First-principles data

Si₀.₆₁K₀.₃Na₀.₀₉O₁.₄₁₅ glass
functional: r²SCAN+rVV10
remark: a learned potential made the glass
ρ: 2.28 g cm⁻³

amorphous Al65Pb25Si10 oxide
functional: r²SCAN+rVV10
remark: a learned potential made the glass
ρ: 4.70 g cm⁻³

La₀.₃₇Si₀.₃₆Sc₀.₂₇OxNy glass (N/(N+O) = 0.31)
functional: a learned potential
ρ: 4.620 g cm⁻³
atomic number density: 71.121 atoms/nm³
mean coordination of the cations: 5.592

Ge₂₇S₃₅Te₃₈ glass
functional: r²SCAN+rVV10
remark: a learned potential made the glass
ρ: 4.244 g cm⁻³
Young's modulus: 19.054 GPa
mean coordination number ⟨r⟩: 2.567
bond length (mean): 2.443 Å
formation energy relative to the pure elements: -0.118 eV per atom

Al₀.₅₉La₀.₂₇Hf₀.₀₇Si₀.₀₇OxNy glass (N/(N+O) = 0.33)
functional: r²SCAN+rVV10
remark: a learned potential made the glass
ρ: 4.753 g cm⁻³
Young's modulus: 122.862 GPa
average cation coordination: 4.969
bond length (mean): 2.114 Å
formation energy relative to the pure elements: -2.714 eV per atom

amorphous Ge14Te73Se13
functional: r²SCAN+rVV10
remark: a learned potential made the glass
ρ: 5.402 g cm⁻³
Young's modulus: 19.528 GPa
mean coordination number ⟨r⟩: 2.420
bond length (mean): 2.692 Å
formation energy relative to the pure elements: 0.049 eV per atom

Si₀.₈₇Sr₀.₁₃OxNy glass (N/(N+O) = 0.22)
functional: a learned potential
ρ: 2.756 g cm⁻³
atomic number density: 71.804 atoms/nm³
mean coordination of the cations: 4.379

Si₀.₅₂B₀.₄₈OxNy glass (N/(N+O) = 0.21)
functional: r²SCAN+rVV10
remark: a learned potential made the glass
ρ: 2.098 g cm⁻³
Young's modulus: 57.350 GPa
average cation coordination: 3.446
bond length (mean): 1.546 Å
formation energy relative to the pure elements: -2.315 eV per atom